First-principles data

compound, symmetry, system, measured, theory, incompressibility [GPa]
ordered AlP0.5As0.5, R3m, -, -, SevenNet-l3i5 (machine-learned potential), 77
In2AlP2As, P3m1, -, -, MACE-MPA-0 (machine-learned potential), 72
Ba2ZrTaO6, P4/mmm, -, -, MACE-MPA-0 (machine-learned potential), 152
B2 TaMo, -, -, -, SevenNet-0 (machine-learned potential), 236
NaAgSe, P4/nmm, -, -, PBEsol, 40
KAgBr2, P-3m1, -, -, PET-MAD-S 1.6 (machine-learned potential), 26
Al (aluminum), Fm-3m, I4/mmm symmetry prior to optimization, "bulk modulus 75.5 GPa (293 K, 99.99% purity)", PET-OMat-S (machine-learned potential), 76
Cs3P, Fm-3m, at a pressure of 2 GPa, -, PBE+D3(BJ), 24
NiFeO3, R32, -, -, PET-OMat-S (machine-learned potential), 167
Pb3HgSTe3, P3m1, -, -, PET-OMat-S (machine-learned potential), 21
AgH4AsO4, P2/m, -, -, MACE-MPA-0+D3(BJ) (machine-learned potential), 43
TaSe2, Pa-3, -, TaSe2 (phase not stated): bulk modulus 44 GPa, r2SCAN+rVV10, 118